rocksaline MgMoN₂ | optB88-vdW | calculated band gap 0.74 eV
B1 In1 Sb2 (#115), -1% uniaxial strain along [100] | PBEsol | calculated band gap 0.00 eV
RbY2TlSe4 (P-6m2) | LDA (VWN) | calculated band gap 1.59 eV
Be2 Cd3 Se5 (#160), on the lattice of Be2Zn3Se5 | DD-r2SCANH | calculated band gap 2.75 eV
Al2 Ga1 P3 (#146) | HSE06 | calculated band gap 2.41 eV
Hf2 Nb7 (#12) | r2SCAN | calculated band gap 0.00 eV
Ni2 Pd1 S4 (#65), at 3 GPa | optB88-vdW | calculated band gap 0.00 eV
BaCaMg (P4/nmm) | HSE06 | calculated band gap 0.00 eV